Within PBEsol+SOC, the (110) facet of IrCo2Ga (space group F-43m) (film 4.1 angstroms in thickness) (remark: doubtful: it includes the strain energy of another functional's geometry) is found to have a surface energy of 2.0 J/m².
Within PBEsol, Au substituting for Pd (5-fold site) in Sr3Pd4Sn7 (space group P-1) (1 in 8) is found to have an energy of substitution of 0.4 eV.
HgTe (space group P3221) was studied in HSE06, where its calculated largest eigenvalue gap in the neighborhood of the Fermi level equals 1.459 eV and its calculated highest occupied to lowest unoccupied eigenvalue gap equals 1.459 eV. Experiment gives HgTe (zincblende, F-43m) a band gap of 0.0 eV (298 K, zero-gap, direct).
Within PBEsol, neutral hafnium on the aluminum site (Hf_Al) (site 1 of 2) in Hf2Zr2Al3 (space group Cmmm) (supercell size: 28 atoms, reference: pure elements) is found to have a defect formation energy of 2.1 eV.
Within LDA, lithium on a lattice site (Li_C) in rhombohedral graphite (C) (1 out of 50) (remark: doubtful: the moment doesn't fit the electron count, so bands are partly filled on this k-mesh) is found to have a total spin magnetic moment of the cell of 1.474 μB and a largest on-site spin moment of 0.244 μB.
The (110) facet of MgNi2H3 (space group Cmce) (film 9.9 angstroms in thickness) was studied in PBEsol, where its density of electronic states g(E) within roughly 0.2 eV on either side of the Fermi level equals 0.254 states/eV per atom.
Vanadium substituting for nickel (site 1 of 2) in trilayer nickelate La4Ni3O8 (1 out of 6) was studied in PBEsol (remark: doubtful: two programs disagree under PBEsol), where its largest on-site spin moment equals 1.198 μB.
Within vdW-DF2, the (010) facet of Pb6S2SeTe3 (space group C2/m) (film 6.6 angstroms in thickness) is found to have a calculated bandgap energy of 0.0 eV.